DFT results

| Compound | Symmetry | Theory | Result |
|---|---|---|---|
| LiInUBr6 | P-31c | r2SCAN+U | mean Li Bader volume 4.1 Å3; mean In Bader volume 32.5 Å3; mean U Bader volume 20.4 Å3; mean Br Bader volume 41.7 Å3 |
| SrPt₄Sn₁₂ | Im3̄, No. 204 | r2SCAN | mean Sr Bader volume 20.9 Å3; mean Pt Bader volume 25.5 Å3; mean Sn Bader volume 25.3 Å3 |
| Ca₂PtCu₂ | Immm, No. 71 | r2SCAN | mean Ca Bader volume 14.3 Å3; mean Pt Bader volume 31.3 Å3; mean Cu Bader volume 19.6 Å3 |
| Rb2LiInAs2 | Ibam | r2SCAN+rVV10 | mean Rb Bader volume 30.0 Å3; mean Li Bader volume 4.1 Å3; mean In Bader volume 21.6 Å3; mean As Bader volume 42.6 Å3 |
| CaCoSi₂ | P2₁/m, No. 11 | r2SCAN | mean Ca Bader volume 12.8 Å3; mean Co Bader volume 15.1 Å3; mean Si Bader volume 18.9 Å3 |
| CeCd₃As₃ | Cmcm, No. 63 | r2SCAN+rVV10 | mean Ce Bader volume 21.7 Å3; mean Cd Bader volume 22.6 Å3; mean As Bader volume 30.0 Å3 |
| LiMnFeF₆ | P321, No. 150 | r2SCAN+U | mean Li Bader volume 3.1 Å3; mean Mn Bader volume 9.9 Å3; mean Fe Bader volume 7.2 Å3; mean F Bader volume 13.9 Å3 |
| Cs3GeF7 | P4/mbm | r2SCAN | mean Cs Bader volume 34.6 Å3; mean Ge Bader volume 5.4 Å3; mean F Bader volume 15.6 Å3 |
| Ti₂CrCoIr₂Ga₂ | P4̄m2, No. 115 | r2SCAN | mean Ti Bader volume 9.2 Å3; mean Cr Bader volume 11.8 Å3; mean Co Bader volume 12.4 Å3; mean Ir Bader volume 21.8 Å3; mean Ga Bader volume 12.3 Å3 |
| La₃PtSi₃ | Imm2, No. 44 | r2SCAN | mean La Bader volume 24.1 Å3; mean Pt Bader volume 26.7 Å3; mean Si Bader volume 24.2 Å3 |
| Sc3CSb | Pm-3m | r2SCAN | mean Sc Bader volume 11.7 Å3; mean C Bader volume 17.6 Å3; mean Sb Bader volume 39.4 Å3 |
| Ca₃Mg | P4/mmm, No. 123 | r2SCAN | mean Ca Bader volume 30.2 Å3; mean Mg Bader volume 59.0 Å3 |